BaRh3Ge2 (space group Imma), Ga substituting for Ge, 1 in 12
functional: optPBE-vdW
remark: doubtful: it includes the strain energy of another functional's geometry
substitution energy: 0.1 eV